First-principles data

compound	case	theory	remark	result
bare a-Al2O3	HfCl4 adsorbed on a full inhibitor layer of aniline (bound by aniline → C6H6N* + H*; 2.7 per nm²), in-plane cell area 1.11 nm², pressure of the gas 10 Pa	transition-state theory on rev-vdW-DF2//r2SCAN+rVV10	not checked against measurements; one patch of a glass that a learned potential made; with estimated vibrations	log10(equilibrium coverage) of the molecularly adsorbed species at 250 °C, as a fraction of sites and with reactions neglected -5.1
clean (111) facet of Cu	tricarbonyl(trimethylenemethane)ruthenium adsorbed on a full inhibitor layer of 2,2,6,6-tetramethyl-3,5-heptanedione (enol) (bound by Hthd → C11H19O2* + ½ H2; 1.3 per nm²), in-plane cell area 1.48 nm², pressure of the gas 10 Pa	transition-state theory on r2SCAN+rVV10	not checked against measurements; the inhibitors move aside, over an unknown barrier; with estimated vibrations	log10(equilibrium coverage) of the molecularly adsorbed species at 250 °C, as a fraction of sites and with reactions neglected -7.2
clean (10-10) facet of Ru	bis(ethylcyclopentadienyl)ruthenium adsorbed on a full inhibitor layer of aniline (bound by aniline → C6H6N* + ½ H2; 3.3 per nm²), less one molecule per cell,, in-plane cell area 0.92 nm², pressure of the gas 10 Pa	transition-state theory on r2SCAN+rVV10	not checked against measurements; crowded by its periodic images; r2SCAN+rVV10's magnetism here may be an artefact; with estimated vibrations	log10(equilibrium coverage) of the molecularly adsorbed species at 250 °C, as a fraction of sites and with reactions neglected -2.0
methylated amorphous SiO2 (a model of SiOCH), with 2.8 Si-CH3 and 1.4 OH per nm², carrying the product of O-H* + Ru(acac)2(CO)2 → O-Ru(acac)(CO)2* + Hacac	H2 adsorbed, in-plane cell area 1.45 nm², pressure of the gas 10 Pa	transition-state theory on optB88-vdW//r2SCAN+rVV10	not checked against measurements; one patch of a glass that a learned potential made; the slab may have a lower form	log10(equilibrium coverage) of the molecularly adsorbed species at 250 °C, as a fraction of sites and with reactions neglected -7.9
(2×1)-reconstructed Si0.5Ge0.5(100) with each dimer atom capped by one H	GeCl4 adsorbed, in-plane cell area 1.22 nm², pressure of the gas 10 Pa	transition-state theory on rev-vdW-DF2//r2SCAN+rVV10	not checked against measurements; one random arrangement of the alloy	log10(equilibrium coverage) of the molecularly adsorbed species at 250 °C, as a fraction of sites and with reactions neglected -9.6
OH-covered wurtzite CoO(0001) (5.7 bridging OH/nm²) as a model for the native oxide on Co	HfCl4 adsorbed on a full inhibitor layer of (dimethylamino)trimethylsilane (bound by SiMe3(NMe2) + H* → SiC3H9* + C2H7N; 2.8 per nm²), less one molecule per cell,, in-plane cell area 1.40 nm², pressure of the gas 10 Pa	transition-state theory on HSE06-D3(BJ)//r2SCAN+rVV10	not checked against measurements; with estimated vibrations	log10(equilibrium coverage) of the molecularly adsorbed species at 250 °C, as a fraction of sites and with reactions neglected 0.0
bare W(110)	tricarbonyl(trimethylenemethane)ruthenium adsorbed on a full inhibitor layer of butanal (bound by butanal → C4H7O* + ½ H2; 4.0 per nm²), less one molecule per cell,, 1.48 nm² cell, gas at 10 Pa	transition-state theory on optB88-vdW//r2SCAN+rVV10	not checked against measurements; it binds more strongly between the inhibitors; with estimated vibrations	log10(equilibrium coverage) of the molecularly adsorbed species at 250 °C, as a fraction of sites and with reactions neglected -4.2
amorphous MoO3 with 4.1 × 10¹⁴ OH/cm² (model of Mo native oxide)	H2 adsorbed on a full inhibitor layer of butylphosphonic acid (bound by BuPO3H2 + OH* → PC4H10O3* + H2O; 3.4 per nm²), in-plane cell area 1.46 nm², pressure of the gas 10 Pa	transition-state theory on ωB97M-V//r2SCAN+rVV10	r2SCAN+rVV10 missed its lab check on layers' densities and losses; one patch of a glass that a learned potential made; the reference surface relaxed to a lower form	log10(equilibrium coverage) of the molecularly adsorbed species at 250 °C, as a fraction of sites and with reactions neglected -7.5
a-HfO2 slab with 6.7 surface OH per nm²	HfCl4 adsorbed on a full inhibitor layer of hexafluoroacetylacetone (enol) (bound by Hhfac + OH* → C5HO2F6* + H2O; 2.5 per nm²), less one molecule per cell,, in-plane cell area 1.19 nm², pressure of the gas 10 Pa	transition-state theory on rev-vdW-DF2//r2SCAN+rVV10	not checked against measurements; one patch of a glass that a learned potential made; the reference layer relaxed to a lower form; with estimated vibrations	log10(equilibrium coverage) of the molecularly adsorbed species at 250 °C, as a fraction of sites and with reactions neglected -3.0
hydroxylated rutile SnO2(110) (4.7 terminal and 4.7 bridging OH per nm²)	MoF6 adsorbed, in-plane cell area 1.29 nm², pressure of the gas 10 Pa	transition-state theory on r2SCAN+rVV10	not checked against measurements; includes a surface proton's move; sensitive to the slab's thickness	log10(equilibrium coverage) of the molecularly adsorbed species at 250 °C, as a fraction of sites and with reactions neglected -1.5
amorphous WO3 with 4.1 OH per nm² (a model of tungsten's native oxide)	MoO2Cl2 adsorbed on a full inhibitor layer of 3-hexyne (bound by hexyne + H* → C6H11*; 2.7 per nm²), 1.46 nm² cell, gas at 10 Pa	transition-state theory on HSE06-D3(BJ)//r2SCAN+rVV10	not checked against measurements; one patch of a glass that a learned potential made; with estimated vibrations	log10(equilibrium coverage) of the molecularly adsorbed species at 400 °C, as a fraction of sites and with reactions neglected -8.5
β-Si3N4(0001) with 6.0 OH and 6.0 NH per nm², carrying the product of O-H* + Mo(PhEt)2 → O-Mo(PhEt)(PhEt·H)*	H2 adsorbed, in-plane cell area 1.50 nm², pressure of the gas 10 Pa	transition-state theory on HSE06-D3(BJ)//r2SCAN+rVV10	not checked against measurements; the reference surface relaxed to a lower form; the slab has a lower form	log10(equilibrium coverage) of the molecularly adsorbed species at 250 °C, as a fraction of sites and with reactions neglected -7.5
bare TiN(100)	Mo(CO)6 adsorbed on a full inhibitor layer of butanal (bound by butanal → C4H7O* + ½ H2; 5.6 per nm²), less one molecule per cell,, 1.78 nm² cell, gas at 10 Pa	transition-state theory on rev-vdW-DF2//r2SCAN+rVV10	not checked against measurements; with estimated vibrations	log10(equilibrium coverage) of the molecularly adsorbed species at 250 °C, as a fraction of sites and with reactions neglected -10.1
hydroxylated w-ZnO(0001) with 5.6 bridging OH nm⁻²	MoO2Cl2 adsorbed on a full inhibitor layer of butanethiol (bound by BuSH + OH* → C4H9S* + H2O; 5.5 per nm²), less one molecule per cell,, in-plane cell area 1.44 nm², pressure of the gas 10 Pa	transition-state theory on HSE06-D3(BJ)//r2SCAN+rVV10	not checked against measurements; it binds more strongly between the inhibitors; rates may be too high at low temperature; the polar slab has an unscreened field; with estimated vibrations	log10(equilibrium coverage) of the molecularly adsorbed species at 400 °C, as a fraction of sites and with reactions neglected -9.8
amorphous TiO2 with 4.1 OH per nm²	bis(acetylacetonato)dicarbonylruthenium adsorbed, 1.46 nm² cell, gas at 10 Pa	transition-state theory on optB88-vdW//r2SCAN+rVV10	not checked against measurements; a lower, reacted state exists; one patch of a glass that a learned potential made	log10(equilibrium coverage) of the molecularly adsorbed species at 250 °C, as a fraction of sites and with reactions neglected -3.3
amorphous Ta2O5 surface with an OH density of 4.7 nm⁻² and chemisorbed O-MoO2(acac)* formed when MoO2(acac)2 reacts at O-H* and releases Hacac	H2 adsorbed, in-plane cell area 1.27 nm², pressure of the gas 10 Pa	transition-state theory on rev-vdW-DF2//r2SCAN+rVV10	not checked against measurements; one patch of a glass that a learned potential made; the precursor's own reaction is doubtful; the reference surface relaxed to a lower form; the slab has a lower form	log10(equilibrium coverage) of the molecularly adsorbed species at 250 °C, as a fraction of sites and with reactions neglected -7.9